{"compound": "aqueous conversion of [VO(C6H5O2)2(H2O)2]⁺ (distorted octahedral, singlet, ligand bound by 2 phenolic O and 1 phenolic OH, protonated at coordinated phenolic O and phenolic O) to [VO(C6H5O2)(C6H6O2)(OH)(H2O)2]⁺ (octahedral, singlet, ligand bound by 1 phenolic O and 1 phenolic OH, protonated at coordinated phenolic O and phenolic O ×2)", "system": "balanced by liquid water; ligand, in any protonation state: catecholate", "method": "LC-ωPBE-D3(BJ)/SMD//B3LYP-D4 with no outer waters", "remark": "not checked against measurements", "standard Gibbs energy change at 25 °C [kJ/mol]": 27.8}
{"compound": "aqueous conversion of [Bi(C4H3O6)(H2O)3] (roughly octahedral, singlet, ligand bound by 1 alcohol O and 2 carboxyl O, protonated at alcohol O) to [Bi(C4H3O6)(H2O)2] (square pyramidal, singlet, ligand bound by 1 alcohol O and 2 carboxyl O, protonated at alcohol O)", "system": "balanced by liquid water; ligand, in any protonation state: L-tartrate", "method": "PBE0-D3(BJ)/SMD//B3LYP-D4 with no outer waters", "remark": "not checked against measurements", "standard Gibbs energy change at 25 °C [kJ/mol]": -4.9}
{"compound": "aqueous conversion of [La(C3H2O4)(OH)(H2O)6] (distorted dodecahedral, singlet, ligand bound by 1 carboxyl O) to [La(C3H2O4)(OH)(H2O)5] (dodecahedral, singlet, ligand bound by 2 carboxyl O)", "system": "balanced by liquid water; ligand, in any protonation state: malonate", "method": "LC-ωPBE-D3(BJ)/SMD//B3LYP-D4 with no outer waters", "remark": "not checked against measurements", "standard Gibbs energy change at 25 °C [kJ/mol]": -3.1}
{"compound": "the aqueous conversion of [Sn(NH2OH)(OH)(H2O)2]⁺ (distorted seesaw, singlet, ligand bound by 1 O on N, protonated at amine N) to [Sn(NH2OH)(OH)(H2O)]⁺ (trigonal pyramidal, singlet, ligand bound by 1 O on N, protonated at amine N)", "system": "balanced by liquid water; ligand, in any protonation state: hydroxylamine", "method": "PBE0-D3(BJ)/SMD//B3LYP-D4 with no outer waters", "remark": "not checked against measurements", "standard Gibbs energy change at 25 °C [kJ/mol]": -3.9}